Calculated properties

Task: estimate the PBE+D3 result for CdSn2ZnO4 in I4mm (remark: doubtful).
Answer: electron effective mass m* 0.56 m0

Task: estimate the MACE-MPA-0 (machine-learned potential) result for monoclinic Ni₂Co₂SiGe₃ in Pm.
Answer: E_f -0.33 eV per atom